Simulation summary

At the r2SCAN+rVV10 level, BaCuO3 (space group Pm-3m) (remark: the magnetic order is undecided) shows a maximum local magnetic moment of 0.13 Bohr magnetons, a spontaneous magnetization of 0.07 T, an absolute value of the spin polarization at EF of 57 % and an energy by which FM order is favored over the best competing order of 2.8 meV per magnetic atom.
At the DFT-r2SCAN level, Li₆NiSi₂ (space group No. 166) shows a maximum local magnetic moment of 0.43 Bohr magnetons, a spontaneous magnetization of 0.00 T, an absolute value of the spin polarization at EF of 0.0 % and an energy by which FM order is favored over the best competing order of -12.6 meV per magnetic atom.
According to DFT-r2SCAN, ZrCoGa (space group No. 189) has a maximum local magnetic moment of 0.98 Bohr magnetons and an absolute value of the spin polarization at EF of 6 %.
According to DFT-r2SCAN, Zr₂Tc₃Mn (space group No. 166) has a maximum local magnetic moment of 3.35 Bohr magnetons, a spontaneous magnetization of 0.39 T, an absolute value of the spin polarization at EF of 2 % and an energy by which FM order is favored over the best competing order of 35 meV per magnetic atom.